β-Ti3Au in Pm-3n, no. 223 | DFT-PBEsol | density of states within about 0.4 eV of the Fermi level: 1.068 states/eV per atom
Hf4Ta4Ga3Si in P2 | DFT-HSE06 | calculated band gap: 0.0 eV
cation-ordered rock-salt Li3NbO4, substitutional Si impurity at the Li site (Si_Li), 1 of 12 replaced | WC | net spin moment of the cell: 0.999 μB | largest spin moment on one atom: 0.429 μB
Hf3VN4 in R-3m, no. 166 | PBEsol+DMFT | largest lasting moment of a d shell in the paramagnet: 0.660 μB | largest instantaneous moment of a d shell: 1.854 μB
padmaite (PdBiSe), (001) face, 12.8 Å thick | DFT-PBEsol | density of states within about 0.2 eV of the Fermi level: 0.421 states/eV per atom
Ni2Cu3Al3 in P-62m, no. 189, neutral antisite Al on the Ni sublattice (Al_Ni), relative to the pure elements, supercell of 24 atoms | DFT-HSE06 (remark: doubtful: it includes the strain energy of another functional's geometry) | formation energy: 1.7 eV
Sr2Ag3Au3Ga8 in Immm, no. 71 | DFT-PBEsol | volume: 20 Å³/atom
Ti3N in R-3c, no. 167, neutral Ti interstitial (Ti_i), 32-atom simulation cell | DFT-r2SCAN (remark: doubtful: the result may have an error that comes from the set-up or the analysis) | largest shift of a host atom: 1.698 Å
LaScO3 in P-6m2, (11-20) surface, 17.8 Å film | mBEEF | electron affinity: 4.1 eV
Nb7Mo in P4/mmm, no. 123, neutral Nb-site vacancy (V_Nb) (site 3 of 4), 32-atom simulation cell | mBEEF | density of states within about 0.4 eV of the Fermi level: 1.188 states/eV per atom
InGa2Al2N5 in I4mm, no. 107 | HSE12 | calculated smallest direct gap: 3.580 eV | hole mass (harmonic mean over directions): 0.467 m_e
MgTaRh2 in P4/mmm, (110) surface, 6.4 Å film | DFT-PBEsol | calculated band gap: 0.0 eV
Sc6In2N (111) in Fm-3m, no. 225, 10.3 Å thick | DFT-PBEsol | density of states within about 0.2 eV of the Fermi level: 1.173 states/eV per atom
LaYO3 in R-3, no. 148 | DFT-PBEsol | formation energy: -3.6 eV/atom
SrRuGe3 (11-20) in P63/mmc, no. 194, 6.1 Å thick | DFT-HSE06 | density of states within about 0.4 eV of the Fermi level: 0.266 states/eV per atom
Ba2FeNbO6 in Fm-3m, no. 225, substitutional Cl impurity at the O site (Cl_O), 1 of 24 replaced | PBEsol+DMFT (remark: not the ground state) | largest lasting moment of a d shell in the paramagnet: 4.722 μB | largest instantaneous moment of a d shell: 4.749 μB